First-principles data

tetragonal Sr$_{2}$MgWO$_{6}$ (I4/m), (001) in-plane biaxial strain of -3.6%, no out-of-plane cell relaxation
functional: DFT-PBE
remark: doubtful
electron band mass: 1.23 m0

hexagonal La2O3 (P-3m1)
functional: DFT-PBEsol
remark: doubtful
electron band mass: 1.35 m0

rhombohedral Ga$_{5}$P$_{3}$As$_{2}$ (R3m), -3% [1-100] uniaxial strain
functional: DFT-PBE
remark: doubtful
electron band mass: 0.17 m0

rhombohedral NaInO$_{2}$ (R-3m), (0001) in-plane biaxial strain of +0.8%
functional: DFT-PBE
electron band mass: 0.26 m0

10H-ZnS (P63mc), -1% uniaxial strain along [11-20]
functional: DFT-r2SCAN
electron band mass: 0.20 m0
experiment: unstrained ZnS (hexagonal (C6v)): electron mass = 0.28 m_e (single crystal)

SnBiSbTe4, sheet, +1.5% biaxial strain in its plane
functional: WC
electron band mass: 0.10 m0

rhombohedral RbBiO$_{2}$ (R-3m)
functional: DFT-PBE
electron band mass: 0.34 m0

monoclinic BaSnS$_{2}$ (P2$_{1}$/c)
functional: DFT-PBE
electron band mass: 0.36 m0

sinoite (Si$_{2}$N$_{2}$O), +1% [100] uniaxial strain
functional: SCAN
electron band mass: 0.45 m0

orthorhombic Bi$_{2}$O$_{2}$ICl (Pmn2$_{1}$)
functional: PBE+D3(BJ)
electron band mass: 0.55 m0

Zn2MgBr6 (P-3m1)
functional: WC
remark: doubtful: it relaxed to a cell whose proportions differ from the given one's by over 8%
electron band mass: 0.24 m0

Cd4Mg2SeS5 (P3m1)
functional: DFT-PBE
electron band mass: 0.16 m0

rhombohedral In$_{3}$AlO$_{6}$ (R3), -1.6% [0001] uniaxial strain
functional: DFT-PBE
electron band mass: 0.20 m0

W2Se3Te (P3m1)
functional: rev-vdW-DF2
electron band mass: 0.48 m0

rhombohedral Al$_{2}$AsSb (R3m)
functional: DFT-PBE
electron band mass: 0.09 m0

monoclinic HfZrO$_{4}$ (P2$_{1}$/m), +1% [100] uniaxial strain
functional: DFT-PBEsol
electron band mass: 0.85 m0